Within AMSET without the carriers' screening of phonons (r2SCAN's bands fitted to HSE06's, with spin-orbit coupling), Cs3In13As10 (R3m, #160) (temperature: 600, bands: hse06, carriers: holes, doping: 19) is found to have a Seebeck coefficient with 10¹⁹ holes per cm³ at 600 K by AMSET of 461 μV/K, a peak power factor with holes at 600 K by AMSET of 19.8 μW/(cm K²), a peak power factor with holes at 600 K by AMSET along the best axis of 20.0 μW/(cm K²), a ratio of the best axis's peak power factor with holes at 600 K by AMSET to the worst axis's at that doping of 1.0 and a peak figure of merit with holes at 600 K for an assumed lattice of 0.91.

MoReSi2 (P-6m2) was studied in DFT-r2SCAN, where its energy above competing phases equals 138 meV/atom and its states at Fermi level equals 0.37 per eV per atom.

MoBO3 (P6322) was studied in Boltzmann equation in r2SCAN+U (remark: without scattering by spins), where its ratio of the best direction's lattice thermal conductivity to the worst's at 300 K by the Boltzmann equation in r2SCAN+U equals 1.11, its lattice thermal conductivity in its worst direction at 300 K by the Boltzmann equation in r2SCAN+U equals 26.99 W/(m K) and its mean lattice thermal conductivity in r2SCAN+U at 300 K equals 27.9 W/(m K).

Within linear response in r2SCAN, TiNbB4 (P6/mmm, #191) (spin-orbit: if heavy) is found to have an electron-phonon coupling λ in r2SCAN, with any correction for spin-orbit coupling of 0.31.

Within DFT-r2SCAN, Ir3Ge (I4/mcm) is found to have a bulk modulus of 303 GPa.

melilite-type K2CoV2O7 (temperature: 300) was studied in Boltzmann equation in the hybrid HSE06 (remark: without scattering by spins), where its mean lattice thermal conductivity in HSE06 at 300 K equals 1.03 W/(m K), its lattice thermal conductivity in its worst direction at 300 K by the Boltzmann equation in HSE06 equals 0.60 W/(m K) and its ratio of the best direction's lattice thermal conductivity to the worst's at 300 K by the Boltzmann equation in HSE06 equals 2.09.

Ac2BiO2 (Cmcm, #63) was studied in r2SCAN+rVV10, where its formation energy equals -2.9 eV/atom.

Within r2SCAN+rVV10, Cd2SnSiAs4 (I-4) is found to have a bulk modulus of 64 GPa.

ThPo2Te3 (Cmcm) was studied in r2SCAN+D4, where its volume equals 41 Å³/atom.

Within a learned potential (on structures that it relaxed and DFT didn't), CuTiO3 (P-1, #2) (ion: Cu, by: vacancy, directions: 1) is found to have a migration barrier for Cu by vacancies along the easiest path, by a learned potential of 0.40 eV.

Within DFT-r2SCAN, PtSi2 (P4/mmm) is found to have a net magnetic moment of 0.0 μB/atom.

HfTi3N (Pmn21) was studied in DFT-r2SCAN, where its root-mean-square Fermi velocity equals 1.95 10⁵ m/s, its plasma frequency along a equals 1.96 eV, its plasma frequency along b equals 1.22 eV and its plasma frequency along c equals 2.37 eV.

ZnSiAs2 (Pmc21) (carriers: holes) was studied in HSE06 with spin-orbit coupling where it matters, at 300 K, where its density-of-states mass of the holes in HSE06 equals 0.43 mₑ.

Nb2Mo2C3 (C2/m) (spin-orbit: if heavy) was studied in r2SCAN with the coupling to phonons, where its Sommerfeld coefficient γ in r2SCAN, with any correction for spin-orbit coupling equals 13.88 mJ/(mol K²).

ordered Ta0.5Nb0.5N (P-3m1, #164) was studied in DFT-r2SCAN, where its net magnetic moment equals 0.0 μB/atom.

ordered CuSe0.5S0.5 (P-4m2, #115) (spin-orbit: if heavy) was studied in DFT-r2SCAN, where its resistivity at 300 K of a square wire 8 nm wide in r2SCAN, with any correction for spin-orbit coupling equals 31.0 μΩ cm.

Ta2Mo4C3N3 (Imm2, #44) (spin-orbit: if heavy) was studied in Ziman's formula (on r2SCAN's electron-phonon coupling, with PBEsol's spin-orbit correction), where its rise of the phonon-limited resistivity with temperature at 300 K in r2SCAN, with any correction for spin-orbit coupling equals 0.473 % per K.

Within DFT-r2SCAN, orthorhombic Y2TiO5 (Pnma) is found to have a formation energy of -3.7 eV/atom.

Au3AsS3 (P-3m1, #164) was studied in r2SCAN's bands fitted to HSE06's (with spin-orbit coupling), where its band gap of the bands used, in HSE06 with spin-orbit coupling equals 1.75 eV.

Within DFT-r2SCAN, La9BiP6S2 (P2/m, #10) is found to have a net magnetic moment of 0.0 μB/atom.

NiPt3O4 (Fmmm, #69) (temperature: 300) was studied in Boltzmann equation in PET-OMat, on a structure that the potential relaxed and DFT didn't, where its mean lattice thermal conductivity at 300 K by the Boltzmann equation in a learned potential equals 57.21 W/(m K), its lattice thermal conductivity in its best direction at 300 K by the Boltzmann equation in a learned potential equals 78.21 W/(m K), its lattice thermal conductivity in its worst direction at 300 K by the Boltzmann equation in a learned potential equals 42.39 W/(m K), its ratio of the best direction's lattice thermal conductivity to the worst's at 300 K by the Boltzmann equation in a learned potential equals 1.84, its mean lattice thermal conductivity with one isotope of each element at 300 K by the Boltzmann equation in a learned potential equals 59.59 W/(m K) and its mean width of the phonons, as a share of their frequency, at 300 K by the Boltzmann equation in a learned potential equals 0.42 %.

Within DFT-r2SCAN, the (0001) surface of InAl11O17 (P63/mmc) (remark: may be polar) is found to have a surface energy of 1.4 J/m2.

HgPtTe (F-43m, #216) was studied in r2SCAN+rVV10, where its shear modulus equals 8 GPa and its Young's modulus equals 23 GPa.

CdIn (I41/a) was studied in DFT-r2SCAN, where its width of the hyperbolic range of photon energy equals 0.00 eV, its chroma C* equals 0.0, its lightness L* equals 92, its redness a* equals 0.00, its yellowness b* equals 0.0 and its least plasma energy over polarisations equals 5.13 eV.